Calculated properties

Formula  Theory  Remark  Average band velocity magnitude at EF [10⁵ m/s]
NiAs-type titanium monotelluride  WC  doubtful  2.050